When CHNH* decomposition to CH* + NH* on an Si-terminated IrSi(011) slab with axes labelled so that b < a < c is calculated with optB88-vdW//rev-vdW-DF2 (remark: not checked against measurements), the reaction energy (each species adsorbed separately) is 1.54 eV.
When the decomposition of surface-bound BHI to surface-bound BH and iodine adatom on Mo(321) is calculated with rev-vdW-DF2 (remark: not checked against measurements), the reaction energy (each species adsorbed separately) is -1.57 eV.
We ran r2SCAN+rVV10//rev-vdW-DF2 on CH$_{2}$CCHCCH* → CH$_{2}$CCHCC* + H* on Al/Ni-terminated NiAl(110) (remark: not checked against measurements) and found that its reaction energy (each species adsorbed separately) is 0.12 eV.
When the reaction 2 NH* → NH2* + N* on N-terminated ε-TaN(10-11) is calculated with rev-vdW-DF2 (remark: not checked against measurements), the reaction energy (each species adsorbed separately) is 0.60 eV.